At the r²SCAN+rVV10 level, Sc₄Sb₃Te in #65 shows a bulk elastic modulus of 72 GPa. At the r²SCAN level, Lu₃HfAs₄ in #65 shows a bulk elastic modulus of 98 GPa. According to r²SCAN+rVV10, Na4Sn2Bi5 in P2/m has a bulk elastic modulus of 25 GPa. According to r²SCAN+rVV10, Ba₄HfAs₄ in #137 has a bulk elastic modulus of 41 GPa. According to r²SCAN, Y₄Zr₃O₁₂ in #2 has a bulk elastic modulus of 169 GPa. At the r²SCAN level, BaGaBi₂ in #15 shows a bulk elastic modulus of 30 GPa. At the r²SCAN level, Zr₂TiN₂ in #12 shows a bulk elastic modulus of 203 GPa. According to r²SCAN+rVV10, PbY2Te4 in C2/m has a bulk elastic modulus of 35 GPa. At the r²SCAN level, ErNi₅B₂ in #71 shows a bulk elastic modulus of 202 GPa. According to r²SCAN+U, Li₃Fe₅Cr₁₀O₂₄ in #8 has a bulk elastic modulus of 171 GPa. At the r²SCAN+U level, Nd2MgNiO6 in R-3 shows a bulk elastic modulus of 174 GPa. According to r²SCAN, Sc₂NiGa₈ in #123 has a bulk elastic modulus of 93 GPa.